DFT-r2SCAN predicts that the (0001) surface of Ca2Pd3Al in R-3m has a work function Φ of 2.79 eV. r²SCAN+rVV10 predicts that the (001) surface of Na2AgP in Cmcm has a γ<sub>surf</sub> of 0.71 J m⁻². derived from AMSET without the carriers' screening of phonons (r²SCAN's bands fitted to HSE06's, with spin-orbit coupling), and from the phonons' Boltzmann equation (r²SCAN) gives monoclinic Cu<sub>2</sub>S<sub>2</sub>Se<sub>2</sub>SiZn in C2 a peak p-type ZT at 600 K with the lattice thermal conductivity scaled from 300 K of 0.331. DFT-r2SCAN predicts that the (11-21) surface plane of β-NTa<sub>2</sub> has a γ<sub>surf</sub> of 2.44 J m⁻². DFT-r2SCAN predicts that C15 NaPt<sub>2</sub> has a root-mean-square band velocity at E<sub>F</sub> of 7.74 10⁵ m/s, a plasma frequency ω<sub>p</sub> along a of 5.59 eV, a plasma frequency ω<sub>p</sub> along b of 5.59 eV and a ħω_p,c of 5.59 eV. DFT-HSE06 predicts that tetragonal BCd<sub>2</sub>CuSe<sub>4</sub> in I-4 has a calculated smallest valence-to-conduction band separation at the same k-point of 1.58 eV, a calculated band gap with SOC of 1.48 eV, a theoretical density of 5.71 g/cc and a ΔE vs. competing phases of 38 meV/atom. DFT-r2SCAN gives hexagonal AsSc<sub>2</sub>Te in P6<sub>3</sub>/mmc a bulk modulus B<sub>0</sub> of 80 GPa. G0W0 from r²SCAN (with r²SCAN's spin-orbit coupling added) predicts that CsLiZnSe2 in I-4m2 has a smallest direct bandgap in single-shot GW (G₀W₀) with spin–orbit effects of 3.52 eV and a calculated difference between the direct and fundamental band gaps (G0W0+SOC) of 0.00 eV.